Simulation summary

HSE06 run on cubic dirubidium selenide finished: calculated direct gap Eg,dir = 3.123 eV